Compound, Case, Theory, Remark, Result
α-cristobalite SiO2(101) with 4.9 single silanols per nm², "band of the rock of CH3 bonded to Si (mixed with the antisymmetric Si-C stretch of CH3 bonded to Si; the 2nd highest in wavenumber of 3 such; 2 modes per cell) at the reacting site before the step O-SiMe3* + Sn(NMe2)4 → O-Sn(NMe2)3* + SiMe3(NMe2) (earlier: SiMe3(NMe2) binds at O-H and loses NMe2 as HNMe2), 1.6 nm² cell", r²SCAN+rVV10, not checked against measurements, "infrared intensity (per cell, field normal to the surface) 0.2 km/mol"
monoclinic hafnium oxide, "Sn–W complex (Sn_{Hf}–W_{Hf}), charge -1, spin 1/2, about C1 symmetry, nucleus: O with 3 Hf at 2.09 to 2.20 Å and 1 Sn at 2.39 Å, 4.11 Å from the atom with the most spin", HSE06, this charge is never the stable one; may be spin-contaminated, isotropic ¹⁷O hyperfine coupling a 56.3 MHz; axial ¹⁷O hyperfine coupling b (A∥ = a + 2b) 5.49 MHz; quadrupole coupling eQVzz/h of ¹⁷O -1.13 MHz; field-gradient asymmetry η 0.24; net spin on the atom (in its Voronoi cell) -0.051 electrons; net s spin on the atom (in its PAW sphere) -0.006 electrons